First-principles data

* CH3-terminated α-cristobalite SiO2(101) (4.9 Si-CH3/nm²), surface C atom (bonded to 3 H, and to C of the adsorbate; 1.0 Å above the adsorbate-free surface's top heavy atom) beside reacted hexafluorobutadiene (turned into C5H3F6 (with CH3 from the slab, on Si)), surface coverage 0.61 nm⁻²: HSE06 ΔSCF on r2SCAN+rVV10 geometries (remark: its lab check passed, but had no case like this; other products may be lower) core-level C 1s binding energy (from the vacuum level of the adsorbate-free surface, calibrated to one measured line) 290.38 eV